Computed values

PET-OMat-S (machine-learned potential) predicts that AlMo₅ (Cmmm, orthorhombic) has a minimum optical phonon frequency ω_min at the Γ point (imaginary modes negative) of 108.2 cm^-1. PET-OMAD-S (machine-learned potential) gives AgBGeO₄ (I4̄, tetragonal) a minimum optical phonon frequency ω_min at the Γ point (imaginary modes negative) of 100.3 cm^-1, an average lattice thermal conductivity at 300 K of 4.393 W/(m·K), an in-plane (⊥ c) lattice thermal conductivity at 300 K of 4.569 W/(m·K), a c-axis component of the lattice thermal conductivity tensor at 300 K of 4.043 W/(m·K) and a direction-averaged lattice contribution to the thermal conductivity at 300 K with every element isotopically pure of 4.433 W/(m·K).